Calculated properties

1. ZrTi2C3 in P-3m1, No. 164, V_{C}[0] center (next to 3 Ti and 3 Zr), 24-atom supercell, elemental reference states: r2SCAN+SOC (remark: doubtful: it includes the strain energy of another functional's geometry) ΔE_f 1.3 eV
2. TlIn in R-3m, No. 166, Zn_{Tl} center, 1 out of 16: PBE (remark: doubtful) density of electronic states g(E) within roughly 0.4 eV on either side of the Fermi level 0.672 states/eV per atom
3. RuNiAl2 in P4/mmm: PBE atomic volume 13 Å³ per atom
4. PtAg in P-6m2, No. 187, (11-20) surface plane, film thickness 7.0 Å: PBEsol+SOC workfunction 4.5 eV
5. zinc-blende GaN in F-43m, (110) surface, 11.3 Å film: PBE0@PBE calculated bandgap energy 3.3 eV [expt.: bulk GaN (zincblende, F-43m): band gap = 3.3 eV (0 K, direct)]
6. Y3ScIn4Al4N12 in P3m1, No. 156: r²SCAN atomic volume 12 Å³ per atom
7. ordered WS1.5Se0.5 in Cm, No. 8: LDA harmonic average of the effective mass of holes over crystal directions 0.682 m0
8. SrBaZr2O6 in P4/mmm, No. 123: PBEsol a-axis lattice constant 4.162 Å, lattice parameter c 8.322 Å, mass per unit volume 5.799 g/cm^3, mean nearest-neighbor separation 2.244 Å, mean separation ⟨d⟩ between strontium and its 12 closest neighbors 2.917 Å
9. CoNi2Si6 in Immm, No. 71, Ni_{i}[0] center, cell size N_atoms = 36: PBEsol density of electronic states g(E) within roughly 0.4 eV on either side of the Fermi level 0.208 states/eV per atom
10. Cs2LiInCl6 in Fm-3m, No. 225: PBEsol mass per unit volume 3.732 g/cm^3, mean nearest-neighbor separation 2.748 Å, a-axis lattice constant 10.22 Å, mean separation ⟨d⟩ between cesium and its 12 closest neighbors 3.614 Å
11. NbW3Se4Te4 in Pm: PBE+D3(BJ) ΔE_f -0.4 eV/atom
12. 4H-Ge in P63/mmc, neutral Ge vacancy (site 2 of 2), under -3% of biaxial strain in the (0001) plane, 32-atom cell, from the pure elements: r²SCAN (remark: doubtful: it includes the strain energy of another functional's geometry) ΔE_f 2.8 eV